HSE06 gives Fe5NiGa2 (I4/mmm) a calculated band gap of 0.00 eV.

PBEsol predicts that MgZrRuAu (P4mm) has a calculated band gap of 0.00 eV.

r2SCAN predicts that Al4CO4 (Cmc21) (+0.75% [001] uniaxial strain) has a calculated band gap of 4.30 eV.

HISS+SOC predicts that KRbAl2Se4 (Pm) (same cell size and shape as KRbAl2S4) has a calculated band gap of 4.12 eV.

r2SCAN predicts that KNaTeBr2Cl4 (C2) has a calculated band gap of 2.97 eV.

r2SCAN gives Zr2CoNi (P21/m) ((001) plane strained biaxially by +1%) a calculated band gap of 0.00 eV.

PBEsol gives HfWNbC3 (I4mm) a calculated band gap of 0.00 eV.

HSEsol predicts that MgCo2Al3 (P4/mmm) has a calculated band gap of 0.00 eV.

r2SCAN gives Li3NbO4 (I4/mmm) (1.5 GPa) a calculated band gap of 1.65 eV.

optB88-vdW predicts that TiZrS3Se (Pm) has a calculated band gap of 0.21 eV.

PBEsol+DMFT gives MoIr5Al4 (P4/mmm) a calculated band gap of 0.00 eV.

BEEF-vdW gives SrCuGe (P63/mmc) ((11-20) plane strained biaxially by +1.6%) a calculated band gap of 0.00 eV.

HSE06+D3(BJ) gives Sr2SnI6 (C2/m) a calculated band gap of 2.96 eV.

RS-DDH+SOC gives CsRbLi3I5 (Cm) a calculated band gap of 5.62 eV.

GW (G0W0@PBE) predicts that LiBiS2 (R-3m) ((0001) plane strained biaxially by -1.5%) has a calculated band gap of 2.07 eV.

HSE06+D3 gives SrOBr (C2/m) (same cell size and shape as CaOBr) a calculated band gap of 5.03 eV.